{"compound": "zirconium monotelluride (ZrTe)", "system": "Cl_Te center in a sheet, 1 out of 18", "method": "DFT-r2SCAN", "remark": "doubtful", "work function φ [eV]": 3.7}
{"compound": "intermetallic TiTaNbMo6(010)", "space_group": "Fmm2", "system": "thickness t = 13.3 Å", "method": "DFT-HSE06", "work function φ [eV]": 4.6}
{"compound": "FeCo2", "space_group": "C2/m", "system": "(001) surface, 4.0 Å film", "method": "PBEsol+SOC", "work function φ [eV]": 4.9}
{"compound": "S2Se2VZr", "space_group": "P2/m", "system": "two-dimensional (2D) nanosheet, 2 layers thick", "method": "rev-vdW-DF2", "work function φ [eV]": 5.8}